formula	symmetry	system	theory	Bader charge of N (ground state) [e]	change in the Bader charge of N (from the perfect crystal) [e]
beta-trisilicon tetranitride	P6$_{3}$/m	Ga$_\text{Si}$ center, charge -1, atom: N with 2 Si at 1.68 Å and 1 Ga at 1.88 Å, 1.9 Å from the defect	DFT-r2SCAN	-2.16	0.17